DFT results

Ba2ZrMoO6 (space group #131) by r²SCAN+U → calculated VBM–CBM gap 0.83 eV
HgPt2I6 (space group P-1), start: r²SCAN by GW (G0W0 from r²SCAN) → calculated VBM–CBM gap 2.01 eV
BaReO3Cl3 (space group #4) by r²SCAN+rVV10 → calculated VBM–CBM gap 2.70 eV
CdInCl3 (space group #221) by r²SCAN+rVV10 → calculated VBM–CBM gap 2.52 eV
Cs2Tl4SbF9 (space group #1) by HSE → calculated VBM–CBM gap 3.94 eV
Ca(ClO4)2·4H2O (space group #70) by an optimally tuned hybrid → calculated VBM–CBM gap 10.76 eV
Na2MgSe2 (space group #72) by HSE → calculated VBM–CBM gap 3.07 eV
RbYTeS (space group #164) by HSE → calculated VBM–CBM gap 1.53 eV